Computed values

Calculations on HgIn2PbI3Cl (P1, #1) (P1 ordering, 40% unlike pairs) with GGA-PBEsol yield a calculated bandgap energy of 0.93 eV.